Simulation summary

Formula & Case & Functional & Remark & Result \\
\hline
clean Pt(111) & ordered monolayer of the carboxylic acid C19H38O2 (R-COOH → RCOO* + ½ H2, R = octadecyl), packing density 5 molecules/nm², 1 per supercell & rev-vdW-DF2 & not checked against measurements & energy change per molecule on reaction of the gas with the uncoated surface (negative if energy is released) -1.64 eV; monolayer formation energy per unit area from the uncoated surface and the gas (negative if favourable) -8.2 eV/nm²; substrate workfunction (WF) before SAM deposition 5.99 eV \\
clean W(110) & ordered monolayer of the thiol C11H25NS (R-SH → RS* + ½ H2, R = 11-aminoundecyl), packing density 4.72 molecules/nm², 1 per supercell & BEEF-vdW on rev-vdW-DF2 geometries & not checked against measurements & energy change per molecule on reaction of the gas with the uncoated surface (negative if energy is released) -2.80 eV; substrate workfunction (WF) before SAM deposition 5.07 eV \\
pristine m-ZrO$_{2}$(-111) & ordered monolayer of the sulfonic acid C10H5F17O3S (R-SO3H → RSO3* + H*, R = 1H,1H,2H,2H-perfluorodecyl, H* on a surface anion), packing density 2.25 molecules/nm², 1 per supercell & rev-vdW-DF2 & not checked against measurements & energy change per molecule on reaction of the gas with the uncoated surface (negative if energy is released) -3.56 eV; monolayer formation energy per unit area from the uncoated surface and the gas (negative if favourable) -8.0 eV/nm² \\
bare monoclinic WO3(001) & ordered monolayer of the carboxylic acid C8H8O2 (R-COOH → RCOO* + H*, R = benzyl, H* on a surface anion), 3.69 molecules per nm², 2 per cell & optB88-vdW on rev-vdW-DF2 geometries & not checked against measurements; protons moved, so the layer isn't quite the equation's product & energy change per molecule on reaction of the gas with the uncoated surface (negative if energy is released) -1.90 eV \\